We ran r²SCAN+rVV10 on monoclinic Sr2Au2Bi3 in C2/m and found that its Sr-4d N(EF) per eV per Sr atom is 0.23, its Au-5d N(EF) per eV per Au atom is 0.056, its Bi-6s N(EF) per eV per Bi atom is 0.022 and its Bi-6p N(EF) per eV per Bi atom is 0.33.
When tetragonal La5Ir2Ag in I4/mcm is calculated with DFT (r2SCAN), the La-5d N(EF) per eV per La atom is 1.15, the La-4f N(EF) per eV per La atom is 0.12, the Ir-5d N(EF) per eV per Ir atom is 0.23 and the Ag-4d N(EF) per eV per Ag atom is 0.039.